Simulation summary

r2SCAN meta-GGA run on CaPd2Zn3 intermetallic (P6/mmm) finished: atomic volume = 17.3 Å3/atom
r2SCAN meta-GGA run on YScW2C3 (Cm) finished: bulk modulus B0 = 182 GPa
r2SCAN meta-GGA run on Zr2RhGe2 (P4/mbm) finished: bulk modulus B0 = 160 GPa
r2SCAN meta-GGA run on Zr5Ga2Sb2 (zirconium gallium antimonide) (Cmce) finished: bulk modulus B0 = 110 GPa